{"compound": "bare Ru(0001)", "system": "(cyclopentadienyl)tris(dimethylamido)hafnium adsorbed on a full inhibitor layer of butylphosphonic acid (bound by BuPO3H2 → PC4H10O3* + ½ H2; 5.7 per nm²), 1.57 nm² cell, gas at 10 Pa", "method": "transition-state theory on rev-vdW-DF2//r2SCAN+rVV10", "remark": "not checked against measurements; the reference layer relaxed to a lower form; with estimated vibrations", "log10 of the fractional coverage of physisorbed or chemisorbed intact molecules in equilibrium with the gas at 250 °C, not counting reactions": -9.6}
{"compound": "β-Si₃N₄(0001) surface with OH and NH densities of 6.0 and 6.0 nm⁻², respectively", "system": "bis(ethylcyclopentadienyl)ruthenium adsorbed, 1.50 nm² cell, gas at 10 Pa", "method": "transition-state theory on optB88-vdW//r2SCAN+rVV10", "remark": "not checked against measurements; the slab has a lower form", "log10 of the fractional coverage of physisorbed or chemisorbed intact molecules in equilibrium with the gas at 250 °C, not counting reactions": -4.7}